DFT results

HISS run on O interstitial in amorphous InGaZnO4 (cooling rate 3 K/ps), at a site where it rests at charge 0 as a peroxide ion, with O bonded to Ga at 2.06 Å, In at 2.37 Å, In at 2.44 Å, and O bonded to Ga at 1.86 Å, In at 2.44 Å (remark: a learned potential made the glass; not checked against measurements, and a related check on crystals missed; a single hole may be bound too weakly; one site in one model; includes a lasting rearrangement of the glass) finished: defect correlation energy U_eff = -0.92 eV